Compound, Symmetry, Theory, Result
triclinic Cs3Am2Cl8, "P-1, No. 2", r²SCAN+rVV10, mean Bader effective charge QB of Cs 0.87 e; mean Bader effective charge QB of Am 1.81 e; mean Bader effective charge QB of Cl -0.78 e
Mg2TiIr2, Cmmm, r2SCAN, mean Bader effective charge QB of Mg 1.31 e; mean Bader effective charge QB of Ti 1.61 e; mean Bader effective charge QB of Ir -2.11 e
cubic RhCuAgZn, "F-43m, No. 216", r2SCAN, mean Bader effective charge QB of Rh -0.46 e; mean Bader effective charge QB of Cu 0.15 e; mean Bader effective charge QB of Ag -0.12 e; mean Bader effective charge QB of Zn 0.43 e
monoclinic AgBiSnS3, "P2_1/m, No. 11", r²SCAN+rVV10, mean Bader effective charge QB of Ag 0.32 e; mean Bader effective charge QB of Bi 1.32 e; mean Bader effective charge QB of Sn 1.08 e; mean Bader effective charge QB of S -0.90 e
tetragonal CaLa3Si8, "P-4m2, No. 115", r2SCAN, mean Bader effective charge QB of Ca 1.38 e; mean Bader effective charge QB of La 1.43 e; mean Bader effective charge QB of Si -0.71 e
Sc4HfPt5, P4/mmm, r2SCAN, mean Bader effective charge QB of Sc 1.68 e; mean Bader effective charge QB of Hf 1.87 e; mean Bader effective charge QB of Pt -1.72 e
tetragonal Zn12In, "I4/mmm, No. 139", r2SCAN, mean Bader effective charge QB of Zn -0.02 e; mean Bader effective charge QB of In 0.29 e
RbNaZn2Sb2, P-3m1, r²SCAN+rVV10, mean Bader effective charge QB of Rb 0.75 e; mean Bader effective charge QB of Na 0.84 e; mean Bader effective charge QB of Zn 0.17 e; mean Bader effective charge QB of Sb -0.96 e
monoclinic Mn2VSbO6, "P2_1/c, No. 14", r²SCAN+U, mean Bader effective charge QB of Mn 1.54 e; mean Bader effective charge QB of V 1.99 e; mean Bader effective charge QB of Sb 3.05 e; mean Bader effective charge QB of O -1.35 e
monoclinic Ag2HgGeF8, "P2/m, No. 10", r2SCAN, mean Bader effective charge QB of Ag 0.84 e; mean Bader effective charge QB of Hg 1.29 e; mean Bader effective charge QB of Ge 2.79 e; mean Bader effective charge QB of F -0.72 e
ScCuAl, P-62m, r2SCAN, mean Bader effective charge QB of Sc 1.53 e; mean Bader effective charge QB of Cu -2.12 e; mean Bader effective charge QB of Al 0.59 e
MgThSe3, Cmcm, r2SCAN, mean Bader effective charge QB of Mg 1.68 e; mean Bader effective charge QB of Th 2.25 e; mean Bader effective charge QB of Se -1.31 e